r2SCAN+rVV10 run on AmIF [P4/nmm, tetragonal] finished: E_exf per unit area = 17.8 meV/Å^2, E_exfoliation = 53 meV/atom, ionization potential (IP) of the isolated layer = 3.92 eV
r2SCAN+rVV10 run on GaAlS3 [C2/m, monoclinic] finished: E_exf per unit area = 17.7 meV/Å^2, E_exfoliation = 38 meV/atom, ionization potential (IP) of the isolated layer = 7.10 eV, depth of the monolayer conduction band minimum below the vacuum level = 4.60 eV